compound	space group	system	theory	remark	result
amorphous Ga-Zn-O with Ga:Zn = 1:1	-	O atom (neighbours Ga at 1.82 Å (which has 4 O), Zn at 1.89 Å (3 O), Ga at 1.89 Å (4 O); 2.89 Å from the defect) at an O vacancy (charge +2; the missing O was bonded to 2 Ga and 2 Zn; nearest metals Ga at 1.9 Å, Zn at 2.2 Å, Zn at 2.3 Å, Ga at 3.3 Å and Zn at 3.6 Å)	LAK ΔSCF on r²SCAN geometries	not checked against measurements; a learned potential made the glass; includes a lasting rearrangement of the glass; without the cell's charged background, about 0.2 eV higher per unit of positive charge	EB(O 1s) − ⟨EB(O 1s, defect-free film)⟩ 0.52 eV
amorphous HfO2 on an amorphous In2O3 substrate	-	O atom (bonded to 2 In at 2.06 to 2.10 Å and 1 Hf at 2.17 Å; 4.1 Å from the defect's centre; 1.4 Å into the amorphous In2O3 from the interface) at Al on In's site with added H (charge +1; 1.0 Å into the amorphous HfO2 from the interface) in a stack	HSE06 ΔSCF	atoms' shifts narrowly missed their lab check; one small model of the interface	oxygen 1s binding energy minus its average over the interior of the amorphous In2O3 lacking the defect 0.01 eV
amorphous In-Ga-O with In:Ga = 1:1	-	O atom (of a hydroxyl; neighbours In at 2.16 Å (which has 5 O), In at 2.36 Å (6 O); H at 0.976 Å; 0.98 Å from the defect) at interstitial H (charge +1; as a hydroxyl; nearest metals In at 2.6 Å, In at 2.6 Å, In at 3.0 Å, In at 3.4 Å and In at 3.4 Å)	HSE06 ΔSCF on r²SCAN geometries	a learned potential made the glass; without the cell's charged background, about 0.2 eV higher per unit of positive charge	EB(O 1s) − ⟨EB(O 1s, defect-free film)⟩ 1.18 eV
single-layer WSe2 with an amorphous Al2O3 overlayer	-	O atom (bonded to 2 H at 1.00 to 1.01 Å and 1 Al at 1.99 Å; 2.3 Å from the defect's centre; 1.0 Å into the amorphous Al2O3 from the interface) at an O dangling bond (backed by one Al) (charge -1; 1.4 Å into the amorphous Al2O3 from the interface) in a stack	HSE06 ΔSCF on HSE06+D3(BJ) geometries	atoms' shifts narrowly missed their lab check; one small model of the interface; includes a wider rearrangement of the stack; a bond of the stack has broken	defect-induced shift in the O 1s binding energy of the same atom 0.86 eV
a-InGaZnO4 at a low density of 5.24 g/cm³	-	O atom (neighbours Zn at 1.92 Å (which has 4 O), In at 2.07 Å (4 O), In at 2.12 Å (4 O); 1.87 Å from the defect) at an O vacancy (charge +2; the missing O was bonded to 1 In, 1 Ga and 1 Zn; nearest metals Zn at 1.8 Å, In at 2.3 Å, Ga at 2.5 Å, Ga at 3.5 Å and In at 4.0 Å)	LAK ΔSCF on r²SCAN geometries	not checked against measurements; a learned potential made the glass; includes a lasting rearrangement of the glass; without the cell's charged background, about 0.2 eV higher per unit of positive charge	EB(O 1s) − ⟨EB(O 1s, defect-free film)⟩ 0.29 eV
(0001)-oriented α-Al2O3 with its surface hydroxylated to 15.3 bridging OH per nm²	-	O atom (bonded to C and Al; accepting an H bond from O; one of 3 alike) of intact adsorbed Al(OMe)3, θ = 0.73 nm⁻²	r²SCAN ΔSCF on r²SCAN+rVV10 geometries	not checked against measurements	core-level O 1s binding-energy shift (relative to O bonded to C and Al in gaseous Al(OMe)3) -1.57 eV; initial-state part of the O 1s shift (relative to O bonded to C and Al in gaseous Al(OMe)3) -0.61 eV; final-state (screening) part of the O 1s shift (relative to O bonded to C and Al in gaseous Al(OMe)3) -0.96 eV
amorphous SiO2 on an amorphous InGaZnO4 substrate (structural model 2)	-	O atom (bonded to 1 H at 0.97 Å, 2 In at 2.14 to 2.20 Å and 1 Zn at 2.21 Å; bonded to the added H; 0.6 Å into the amorphous InGaZnO4 from the interface) at a Ga vacancy with added H (charge -2; 1.1 Å into the amorphous InGaZnO4 from the interface) in a stack	HSE06 ΔSCF	atoms' shifts narrowly missed their lab check; one small model of the interface; includes a wider rearrangement of the stack; atoms move off their sites	oxygen 1s binding energy minus its average over the interior of the amorphous InGaZnO4 lacking the defect 0.91 eV
amorphous ZrO2 on amorphous Al2O3	-	O atom (bonded to 3 Zr at 2.07 to 2.19 Å; 1.6 Å from the defect's centre; 2.6 Å into the amorphous ZrO2 from the interface) at an O vacancy (charge +2; 4.1 Å into the amorphous ZrO2 from the interface) in a stack	r²SCAN ΔSCF on HSE06 geometries	atoms' shifts narrowly missed their lab check; one small model of the interface; includes a wider rearrangement of the stack	oxygen 1s binding energy minus its average over the interior of the amorphous ZrO2 lacking the defect 0.61 eV
monoclinic ZrO2	#14	Au on the Zr site (Au_Zr), charge -1, atom: O with 3 Zr at 2.05 to 2.18 Å, 3.0 Å from the defect	r²SCAN ΔSCF	such values missed their lab check	O 1s core-level shift relative to the same site in the perfect crystal -0.91 eV; O 1s core-level binding energy shift relative to the average over O sites in the perfect crystal -0.69 eV; initial-state O 1s binding-energy shift with respect to the corresponding site in the pristine crystal -0.84 eV; final-state relaxation contribution to the O 1s BE shift from the perfect-lattice value at the same site -0.07 eV
single-layer WSe2 with an amorphous HfO2 overlayer	-	O atom (bonded to 2 Hf at 1.95 to 1.99 Å with an angle of 108°; 4.0 Å from the defect's centre; 0.8 Å into the amorphous HfO2 from the interface) at a Se vacancy with added 2 H (charge -1; spin moment 1 μB; 2.0 Å into the monolayer WSe2 from the interface) in a stack	PBEsol ΔSCF on HSE06+D3(BJ) geometries	atoms' shifts narrowly missed their lab check; one small model of the interface; the mean of any spin-split line	defect-induced shift in the O 1s binding energy of the same atom 0.09 eV
SiO2 layer on the (001) surface of silicon	-	O atom (bonded to 2 Si at 1.62 Å with an angle of 132°; 3.2 Å from the defect's centre; 3.0 Å into the amorphous SiO2 from the interface) at a Si dangling bond (backed by three Si, a model of the Pb1 centre) with added CH3 (charge 0; 0.5 Å into the amorphous SiO2 from the interface) in a stack	PBEsol ΔSCF on HSE06 geometries	atoms' shifts narrowly missed their lab check; one small model of the interface	defect-induced shift in the O 1s binding energy of the same atom -0.01 eV; O 1s core-level shift in the initial-state approximation, with respect to the same atom in the absence of the defect 0.04 eV; final-state relaxation contribution to the O 1s BE shift vs. the same atom with no defect -0.05 eV
Al2O3 on Si(001)	-	O atom (bonded to 2 Si at 1.72 to 1.75 Å and 1 Al at 1.99 Å; 5.5 Å from the defect's centre; 0.1 Å into the amorphous Al2O3 from the interface) at interstitial H (charge +1; 1.5 Å into the amorphous Al2O3 from the interface) in a stack	r²SCAN ΔSCF on HSE06 geometries	atoms' shifts narrowly missed their lab check; one small model of the interface	oxygen 1s binding energy minus its average over the interior of the amorphous Al2O3 lacking the defect 1.12 eV